{"compound": "a Si vacancy near the interface of SiO2 on Si0.5Ge0.5(001) strained to Si", "system": "4.9 Å into the Si0.5Ge0.5 from interface 1, at a site bonded to 2 Ge + 2 Si", "method": "r2SCAN meta-GGA", "remark": "one site in one model; one charge is only metastable; the defect moves or rebonds away from this site; a nearby site is lower; a lower state of another sort isn't counted; the same calculation in HSE06 missed its lab check", "transition level above valence band of Si0.5Ge0.5 (-2/-3) [eV]": 0.60}